{"formula": "Ga12Al6ON14As3", "sg": "P31m", "xc": "PBEsol", "density of states within about 0.4 eV of the Fermi level [states/eV per atom]": 0.189}
{"formula": "InCu2Ca5", "sg": "Fmmm, orthorhombic", "case": "neutral In-on-Ca antisite defect (In_{Ca}) (14-fold site), 32-atom simulation cell", "xc": "r2SCAN", "mean outward shift of the defect site's first shell of neighbours [Å]": -0.086, "largest shift of a host atom [Å]": 0.208}
{"formula": "Cu6CaO8", "sg": "Fm-3m, cubic", "case": "Fe atom occupying a Cu lattice site (Fe_{Cu}), site fraction 1/24", "xc": "LDA", "density of states within about 0.4 eV of the Fermi level [states/eV per atom]": 0.515, "spin polarisation near the Fermi level [%]": -3.88, "net spin moment of the cell [μB]": 2.513, "largest spin moment on one atom [μB]": 2.322}
{"formula": "AgCuZn2", "sg": "I-4m2", "case": "(100) surface, 9.3 Å film", "xc": "r2SCAN", "mean distance to the nearest neighbour [Å]": 2.608, "distance between the film's outermost nuclei [Å]": 7.622, "shortest distance between two atoms [Å]": 2.514}